Simulation summary

PBE+D3(BJ) run on trigonal Hf1 Pt1 Se6 Sn1 (space group P3m1) finished: lattice constant a = 3.768 Å, lattice constant c = 17.02 Å